Formula	Space group	System	Method	Remark	Result
NaBiF6	R-3	neutral F interstitial, 32-atom cell	r2SCAN	-	net spin moment of the cell 1 μB; largest spin moment on one atom 0.541 μB
F6 In1 Mo1 Zn1	P312, No. 149	-	MACE-MPA-0 (machine-learned potential)	-	shear modulus (Hill average) 12.54 GPa; Young's modulus (Hill average) 33.22 GPa; elastic constant C11 67.48 GPa; elastic constant C12 34.10 GPa; elastic constant C13 18.64 GPa; elastic constant C33 33.49 GPa
Ir7 Sb1 Si10	Cm, No. 8	closely spaced impurity pair	r2SCAN	doubtful: the reference from which the result counts may be unsound	interaction energy of the pair (negative for attraction) -0.804 eV
As4 Ga6 In1 P3	P1, No. 1	neutral vacancy on the gallium sublattice (site 6 of 6), supercell size: 28 atoms, reference: pure elements	MS2	doubtful: it includes the strain energy of another functional's geometry	defect formation energy 3.9 eV
Cd1 Se2 Te2 Zn3	Cm, No. 8	(010) slab, film 4.2 angstroms in thickness	HSE06	-	calculated band gap 3.4 eV
La2PdNiSb2	P-6m2	(11-20) surface, 9.0 Å film	vdW-DF2	doubtful: it includes the strain energy of another functional's geometry	surface energy 0.8 J/m²
Ta2 Zr1	Fd3̄m, No. 227	neutral zirconium-on-tantalum antisite defect, zirconium-rich, 24 atoms/cell	PET-OMat-S (machine-learned potential)	-	defect formation energy 0.6 eV
Al6 Ga1 N7	Imm2, No. 44	-	MACE-MPA-0 (machine-learned potential)	-	shear modulus (Hill average) 114.0 GPa; Young's modulus (Hill average) 286.6 GPa; Poisson's ratio (Hill average) 0.257; Vickers hardness (empirical estimate) 17.21 GPa
Hf2Se3Te	Pm	sheet, 2 layers	rVV10	-	cleavage energy 0.4 J/m²
Al1 Au1 La1	Imm2, No. 44	(100) slab, film 9.2 angstroms in thickness	PBEsol	-	work function 3.5 eV
Al2 As3 Ga1	Pmn2₁, No. 31	(100) slab, film 8.0 angstroms in thickness	HSE06	-	calculated smallest direct gap 2.055 eV
rhombohedral lanthanum aluminate	-	substitutional molybdenum on the aluminum site, sublattice concentration 1/8	r²SCAN+rVV10	-	substitution energy 5.0 eV
La2AgBi	P4/mmm	neutral La vacancy, 32-atom cell, from the pure elements	r2SCAN	-	defect formation energy 1.4 eV
Ba2 Se4 Ti1	I4/mmm, No. 139	(100) slab, film 9.8 angstroms in thickness	PET-OMat-S (machine-learned potential)	-	surface energy 0.3 J/m²
Tl2TeCl4Br2	I4/m	-	HSE06	-	calculated band gap 3.1 eV
AgIn4	I4/mmm	-	PBEsol	-	elastic constant C44 3.80 GPa; Poisson's ratio (Hill average) 0.439; longitudinal speed of sound in a polycrystal 2.728 km/s; transverse speed of sound in a polycrystal 0.898 km/s; elastic Debye temperature 106.7 K
Al4 I1 In4 S7	P1, No. 1	dopant pair: middle	PBEsol	-	shortest distance between the two I atoms 4.253 Å
Cl1 Hg2 O1	P1̄, No. 2	substitutional gallium on the mercury site (2-fold site), sublattice concentration 1/16	LDA	doubtful: it includes the strain energy of another functional's geometry	substitution energy -1.2 eV
As1 Co4 Ga2 Nb4 Sb1	I4̄, No. 82	-	HSE06	-	volume 15 Å³ per atom
Zr4GaSi	I422	In substituting for Ga, 1 in 4	r2SCAN	-	lattice constant a 6.692 Å; lattice constant c 5.417 Å; mean distance from the doped site to its 10 nearest neighbours 2.894 Å; change in volume per atom 1.730 %
Ga3 In4 Sb7	I4̄m2, No. 119	substitutional germanium on the gallium site (site 2 of 2), sublattice concentration 1/6	HSE06	-	calculated gap between filled and empty levels 0.000 eV
Al8 Ni1	I4/mmm, No. 139	substitutional gallium on the aluminum site (next to 11 Al and 1 Ni), sublattice concentration 1/24	HSE06	-	density of states within about 0.4 eV of the Fermi level 0.331 states/eV per atom
Hf4ZrCo5	P4/mmm	-	MACE-MPA-0 (machine-learned potential)	-	bulk modulus 139 GPa
Ag1 Au6 Ni2 Pd1 Sr2	C2, No. 5	-	MACE-MPA-0 (machine-learned potential)	-	bulk modulus 84 GPa